First-principles data

- Mn₃O₈Zn₃(111̄) surface in C2/m, top layer half a layer of Zn, then 2 O and, on the other side, top layer half a layer of Zn, then Mn₂O₄: r2SCAN surface energy averaged over both terminations 0.94 J/m^2, mean tensile surface stress τ (in-plane average) 2.1 N/m
- CaAuBi in F-43m, (111) surface, ending in Bi over Au: r2SCAN+rVV10 work function φ 5.04 eV
- monoclinic HfO₂, Ta_Hf-N_O complex: HSE06 (remark: the host may rearrange around N_O–Ta_Hf(+5)) net spin moment at charge +5 1 μ_B
- BaO₆Ta₂(001) surface in Pmma, top layer 2 O, then Ta₂O₂: r2SCAN vertical relaxation of surface oxygen (negative towards the centre of the slab) 0.18 Å
- Ba5Nb4O15 in P-3m1, (01-11) surface, ending in BaO over Ba, from the bulk band edges: HSE06 IP 5.02 eV
- AsO₅V(101) surface in Pnma, top layer O, then V, from the bulk band edges: HSE06 IP 9.38 eV
- F₁₃Sb₂(001) surface in P1̄, top layer F, then F: r2SCAN+rVV10 (remark: The work function lies outside the usual range, so it may be wrong) vertical relaxation of surface fluorine (negative towards the centre of the slab) 0.00 Å
- V(100) surface in Im3̄m, top layer V, then V: r2SCAN tensile surface stress τ averaged over in-plane directions 1.7 N/m
- Ba4Fe3Se10 in P21/c, (011) surface, ending in Se over Ba and Se, from the bulk band edges: r2SCAN+rVV10 conduction band minimum below the vacuum level 3.78 eV
- Ti₁.₅V₂.₅O₇ in P1, random alloy: r2SCAN+U average volume per atom 10.4 Å³ per atom
- α-quartz GeO₂, Hᵢ-V_O complex: HSE06 (remark: v_O–H_i(+3) may not be converged) (3+/+) thermodynamic transition level above the valence band edge 1.99 eV, (3+/+) thermodynamic transition level below the conduction band edge 3.48 eV
- fergusonite GdO₄Ta in C2/c, Gd and Ta on each other's sites, charge: 0: r2SCAN site-exchange energy for two neighboring atoms 2.78 eV
- Ca₂Hf₇O₁₆(011̄2) surface in R3̄, top layer O, then O, O, Hf and Ca, from the bulk band edges: r2SCAN conduction band minimum below the vacuum level 2.27 eV
- Ag₄P₂S₇(001) surface in C2/c, top layer Ag, then S: r2SCAN γ_surf 0.14 J/m^2
- AuMg₄Pt₃(101) surface in P4/mmm, top layer half a layer of Pt, then Mg and Au and, on the other side, top layer half a layer of Pt, then Mg: r2SCAN surface energy averaged over both terminations 1.62 J/m^2, mean tensile surface stress τ (in-plane average) 1.3 N/m
- α-Al₂O₃ in R3̄c, N_O-N_O complex: HSE06 (2+/+) thermodynamic transition level above the valence band edge 2.10 eV, (2+/+) thermodynamic transition level below the conduction band edge 6.00 eV, (+/0) thermodynamic transition level above the valence band edge 2.34 eV, donor ionization energy (+/0) 5.77 eV, acceptor ionization energy (0/−) 3.59 eV, (0/−) thermodynamic transition level below the conduction band edge 4.51 eV
- B₂CI₅La₄(001) surface in C2/m, top layer I, then La: r2SCAN+rVV10 work function φ 2.44 eV
- Rb2GeS3 in C2/m, S vacancy, site 4i at 0.39 0 0.59: r2SCAN+rVV10 with HSE06 band edges (remark: further charges may be stable) (2+/+) thermodynamic transition level above the valence band edge 0.39 eV, (2+/+) thermodynamic transition level below the conduction band edge 3.00 eV, (+/0) thermodynamic transition level above the valence band edge 0.98 eV, donor ionization energy (+/0) 2.42 eV
- zinc-blende InP(100) surface in F4̄3m, top layer half a layer of In, then P, from the bulk band edges: r2SCAN+rVV10 IP 4.94 eV; vs experiment: ionisation energy = 5.65 eV ((100) face, cleaned and annealed surface, UV photoemission)
- CdHgS₂(011̄8) surface in R3m, top layer HgS (out of CdHgS2), then CdHgS2, from the bulk band edges: r2SCAN+rVV10 conduction band minimum below the vacuum level 5.60 eV
- Nb2O5 in P1, S on O's site, site 1a at 0.62 0.4 0.85: DD-RSH-CAM (remark: further charges may be stable) (4+/2+) thermodynamic transition level above the valence band edge 2.54 eV, (4+/2+) thermodynamic transition level below the conduction band edge 1.48 eV, (2+/0) thermodynamic transition level above the valence band edge 2.80 eV, (2+/0) thermodynamic transition level below the conduction band edge 1.22 eV
- Ag3NbS4 in P-43m, interstitial H, in the growth that favours it most: r2SCAN+rVV10 with HSE06 band edges defect formation energy of the +1 charge state for EF at the valence band edge 0.87 eV, defect formation energy of the 0 charge state for EF at the valence band edge 2.14 eV, defect formation energy of the -1 charge state for EF at the valence band edge 3.85 eV
- KNbPdTe₃(101̄) surface in P2₁/m, top layer PdTe, then Te: r2SCAN+rVV10 vertical relaxation of surface tellurium (negative towards the centre of the slab) -0.01 Å, vertical relaxation of surface palladium (negative towards the centre of the slab) -0.38 Å
- wurtzite AlN, interstitial hafnium diffusion, doubly positive: HSE06 (remark: this method missed its lab check) activation energy for migration in the (0 0 1) plane 2.37 eV
- HgTeS (74.3% S) in F4̄3m, random alloy: r2SCAN+rVV10 E_form -0.17 eV per atom
- tetragonal CuInGeSe4 in I-4, Nd substitutional on In: HSE06 (remark: 4f levels left out) (0/2−) thermodynamic transition level above the valence band edge 1.69 eV, (0/2−) thermodynamic transition level below the conduction band edge 0.05 eV
- AsBaKO₄(100) surface in Pnma, top layer Ba (out of BaO), then O (out of BaO), K, O, 2 O, As, As, 2 O, O, K, BaO, BaO and K, from the bulk band edges: r2SCAN conduction band minimum below the vacuum level -0.23 eV
- Ho(TeO3)Cl in Pnma, (001) surface, ending in Cl over O, from the bulk band edges: HSE06 (remark: 4f levels left out) conduction band minimum below the vacuum level 2.42 eV
- Sr2ZnGe2OS6 in P-421m, (100) surface, ending in S over Sr: r2SCAN γ_surf 0.63 J/m^2
- MgSSeZn in R3m, V_Se defect, in the growth regime where the defect forms most readily: r2SCAN with HSE06 band edges energy of defect formation with the Fermi level at the gap centre 2.18 eV
- GaS₃Y in Ama2, N_S defect, on the 4b lattice site at 0.25, 0.28, 0.23: r2SCAN+rVV10 with HSE06 band edges (remark: further charges may be stable) zero-phonon energy for electron capture at a centre of charge 0 2.10 eV, relaxation energy for electron capture in charge state 0 0.63 eV, average phonon energy for electron capture in charge state 0 25 meV, lower bound to the Huang-Rhys S factor for electron capture at a centre in charge state 0 24.9, classical barrier for nonradiative electron capture in the 0 charge state 0.85 eV, peak photon energy emitted if electron capture by the 0 charge state is radiative 1.47 eV
- Sn(O₀.₇₅S₀.₂₅)₂ in P4₂/mnm, random alloy: r2SCAN (remark: The cell didn't keep the structure that is given, since its atoms moved up to 1.2 Å from their sites, so its values are those of a distorted form) heat of mixing 182.1 meV per atom, interaction parameter Ω 1.457 eV per shared site, mass per unit volume 5.99 g/cm^3, unit-cell volume increase over the Vegard value 1.4 %